HSE12s gives Ta4AuC3 [P63/mmc, #194] an average DOS within approximately ±0.4 eV of the Fermi level of 0.330 states/eV per atom.
DFT-r2SCAN gives face-centered cubic Ir an average DOS within approximately ±0.4 eV of the Fermi level of 0.875 states/eV per atom.